Q: What does GGA-PBEsol give for TaMn₂In (P4/mmm, tetragonal) ((110)-layered antiferromagnetic order)?
A: The net magnetic moment μ is 0.00 μ_B/atom.

Q: What does revTPSS give for Ba₂MnTaO₆ (Fm3̄m, cubic)?
A: The net magnetic moment μ is 0.40 μ_B/atom.

Q: What does HSE06 give for Y2MnPd4As3 (P-4m2)?
A: The net magnetic moment μ is 0.49 μ_B/atom.

Q: What does HSE06 give for HMnOF (Cmc21)?
A: The net magnetic moment μ is 0.00 μ_B/atom.

Task: estimate the GGA-PBEsol result for Hf₂TaMn₃ (R3̄m, rhombohedral).
Answer: net magnetic moment μ 0.30 μ_B/atom

Task: estimate the HISS result for MnPd₂Co₃ (C2/m, monoclinic).
Answer: net magnetic moment μ 1.85 μ_B/atom

Task: estimate the r²SCAN+rVV10 result for CaCo₂As₂ (I4/mmm, tetragonal).
Answer: net magnetic moment μ 0.33 μ_B/atom

Q: What does r²SCAN give for orthorhombic SrCuO₂ (uniaxially strained by +1% along [010])?
A: The net magnetic moment μ is 0.25 μ_B/atom.

Task: estimate the MS-PBEl result for Pt₇Ni₂ (P3̄1m, trigonal) (ferromagnetic order).
Answer: net magnetic moment μ 0.41 μ_B/atom

Task: estimate the GGA-PBEsol result for NiAuPd₃Ag (P6̄m2, hexagonal).
Answer: net magnetic moment μ 0.18 μ_B/atom

Task: estimate the r²SCAN-L result for CoMn (P3m1, trigonal) ((101̄0) biaxial strain, ε_∥ = +2.4%, ε_⊥ = 0) (remark: doubtful).
Answer: net magnetic moment μ 0.84 μ_B/atom

Task: estimate the BEEF-vdW result for TiMnTe₄ (P3̄m1, trigonal).
Answer: net magnetic moment μ 0.50 μ_B/atom